We ran DFT-LDA on FeCoB2 (space group Amm2, orthorhombic) and found that its magnetic moment is 0.19 μB per atom.
When Hf2Ta3WC6 (space group Cm, monoclinic) (+2% equibiaxial strain in (001)) is calculated with DFT (PBE), the longest distance from Hf to its first shell of neighbours is 2.364 Å and the strain normal to the (001) plane is -1.250 %.